DFT results

1. SrCa₂LaIr intermetallic in P4/mmm: r2SCAN meta-GGA electronic density of states N(EF) with SO coupling 0.73 per eV per atom
2. La₂MgAu₄Sn₃ intermetallic in P-4m2: r2SCAN meta-GGA electronic density of states N(EF) with SO coupling 0.34 per eV per atom